DFT results

[RPBE on r2SCAN geometries] trigonal diniobium nitride (P-31m, No. 162), Be impurity, rich limits from the elemental reference phases or the onset of spontaneous vacancy formation, neglecting secondary compound phases (remark: not checked against measurements): equilibrium activation energy for diffusion by the interstitial mechanism, relative to its most stable site (Nb-rich limit) = 3.07 eV, equilibrium activation energy for diffusion by the interstitial mechanism, relative to its most stable site (N-rich limit) = 2.99 eV
[RPBE on r2SCAN geometries] cubic trinickel silicide (Pm-3m, No. 221), Zn impurity, rich limits from the elemental reference phases or the onset of spontaneous vacancy formation, neglecting secondary compound phases (remark: not checked against measurements): equilibrium activation energy for diffusion by the interstitial mechanism, relative to its most stable site (Ni-rich limit) = 4.54 eV, equilibrium activation energy for diffusion by the interstitial mechanism, relative to its most stable site (Si-rich limit) = 4.25 eV
[r2SCAN] Ti2N (P42/mnm), dissolved Cd, rich limits set by the pure elements or spontaneous vacancies, ignoring other compounds (remark: not checked against measurements): equilibrium activation energy for diffusion by the interstitial mechanism, relative to its most stable site (Ti-rich limit) = 2.56 eV, equilibrium activation energy for diffusion by the interstitial mechanism, relative to its most stable site (N-rich limit) = 4.76 eV
[r2SCAN] MoP (P-6m2), dissolved Cr, rich limits set by the pure elements or spontaneous vacancies, ignoring other compounds (remark: not checked against measurements): equilibrium activation energy for diffusion by the interstitial mechanism, relative to its most stable site (Mo-rich limit) = 5.16 eV, equilibrium activation energy for diffusion by the interstitial mechanism, relative to its most stable site (P-rich limit) = 6.57 eV
[RPBE on r2SCAN geometries] IrO2 (P42/mnm), dissolved Ga, rich limits set by the pure elements or spontaneous vacancies, ignoring other compounds (remark: not checked against measurements): equilibrium activation energy for diffusion by the interstitial mechanism, relative to its most stable site (Ir-rich limit) = 5.14 eV, equilibrium activation energy for diffusion by the interstitial mechanism, relative to its most stable site (O-rich limit) = 6.96 eV
[optB86b-vdW on r2SCAN geometries] tetragonal molybdenum disilicide (I4/mmm, No. 139), Fe impurity, rich limits from the elemental reference phases or the onset of spontaneous vacancy formation, neglecting secondary compound phases (remark: not checked against measurements; may not be converged with the cell's size; this route is in doubt): equilibrium activation energy for diffusion by the interstitial mechanism, relative to its most stable site (Mo-rich limit) = 4.39 eV, equilibrium activation energy for diffusion by the interstitial mechanism, relative to its most stable site (Si-rich limit) = 5.73 eV
[RPBE on r2SCAN geometries] tetragonal N5Ta4 (I4/m, No. 87), V impurity, rich limits from the elemental reference phases or the onset of spontaneous vacancy formation, neglecting secondary compound phases (remark: not checked against measurements): equilibrium activation energy for diffusion by the interstitial mechanism, relative to its most stable site (Ta-rich limit) = 5.03 eV, equilibrium activation energy for diffusion by the interstitial mechanism, relative to its most stable site (N-rich limit) = 6.80 eV
[RPBE on r2SCAN geometries] hexagonal tantalum nitride (P-6m2, No. 187), Sb impurity, rich limits from the elemental reference phases or the onset of spontaneous vacancy formation, neglecting secondary compound phases (remark: not checked against measurements): equilibrium activation energy for diffusion by the interstitial mechanism, relative to its most stable site (Ta-rich limit) = 12.83 eV, equilibrium activation energy for diffusion by the interstitial mechanism, relative to its most stable site (N-rich limit) = 14.72 eV
[r2SCAN] NiSi (Pnma), dissolved Cr, rich limits set by the pure elements or spontaneous vacancies, ignoring other compounds (remark: not checked against measurements): equilibrium activation energy for diffusion by the interstitial mechanism, relative to its most stable site (Ni-rich limit) = 3.79 eV, equilibrium activation energy for diffusion by the interstitial mechanism, relative to its most stable site (Si-rich limit) = 4.16 eV
[optB86b-vdW on r2SCAN geometries] trigonal tantalum hemicarbide (P-3m1, No. 164), Pd impurity, rich limits from the elemental reference phases or the onset of spontaneous vacancy formation, neglecting secondary compound phases (remark: not checked against measurements): equilibrium activation energy for diffusion by the interstitial mechanism, relative to its most stable site (Ta-rich limit) = 6.51 eV, equilibrium activation energy for diffusion by the interstitial mechanism, relative to its most stable site (C-rich limit) = 7.50 eV
[RPBE on r2SCAN geometries] cubic nickel disilicide (Fm-3m, No. 225), Cr impurity, rich limits from the elemental reference phases or the onset of spontaneous vacancy formation, neglecting secondary compound phases (remark: not checked against measurements): equilibrium activation energy for diffusion by the interstitial mechanism, relative to its most stable site (Ni-rich limit) = 4.31 eV, equilibrium activation energy for diffusion by the interstitial mechanism, relative to its most stable site (Si-rich limit) = 4.37 eV
[PBEsol on r2SCAN geometries] hexagonal palladium silicide (P-62m, No. 189), Sn impurity, rich limits from the elemental reference phases or the onset of spontaneous vacancy formation, neglecting secondary compound phases (remark: not checked against measurements; a lower, disordered structure isn't counted; this route is in doubt): equilibrium activation energy for diffusion by the interstitial mechanism, relative to its most stable site (Pd-rich limit) = 5.29 eV, equilibrium activation energy for diffusion by the interstitial mechanism, relative to its most stable site (Si-rich limit) = 3.24 eV